Computed values

* rhombohedral ordered Mg$_{0.25}$Cd$_{0.5}$Zn$_{0.25}$O (R3m): TM (remark: doubtful: it includes the strain energy of another functional's geometry) E$_{f}$ -1.49 eV/atom
* tetragonal MnPt$_{4}$ (I4/m): GGA-PBEsol (remark: not the ground state) E$_{f}$ -0.17 eV/atom
* orthorhombic Sc$_{6}$Ir$_{3}$NiPd$_{2}$ (Cmmm): optB88-vdW (remark: doubtful: it includes the strain energy of another functional's geometry) E$_{f}$ -1.00 eV/atom
* SnSi4GeC4 (Cm): LDA (remark: doubtful: it includes the strain energy of another functional's geometry) E$_{f}$ 0.20 eV/atom